## (1 2 -1)-oriented Ca2TaMoO6 surface [P2_1/m]
r2SCAN+U results
γ_surf: 1.4 J/m2

## Nb2Si [I4/mcm], (001) surface
r²SCAN results
γ_surf: 2.6 J/m2